We ran r2SCAN on TiSnPt₁₀P₂ (space group I4/mmm) and found that its average DOS within approximately ±0.4 eV of the Fermi level is 0.482 states/eV per atom.